Computed values

α-cristobalite SiO₂(101) terminated by 4.9 non-geminal single silanol groups per nm², reaction O-Ni(C5H5)* + HCOOH → O-Ni(O2CH)* + CpH (co-reactant's ligand exchange; following O-H* + NiCp2 → O-Ni(C5H5)* + CpH; the grafted Ni is bonded to one O of the surface), 1.63 nm² surface cell / r2SCAN+rVV10 / d(H–C) at the TS (bond formed) 1.39 angstrom / d(Ni–O) at the TS (bond formed) 1.91 angstrom / TS bond length of the O–H bond that is cleaved 1.33 angstrom / TS bond length r(Ni–C), shortest of 5 bonds broken in the reaction 2.03 angstrom / TS bond length r(Ni–C), longest of 5 bonds broken in the reaction 2.22 angstrom / lower bound on the size of the imaginary frequency along the reaction coordinate at the TS 1229 1/cm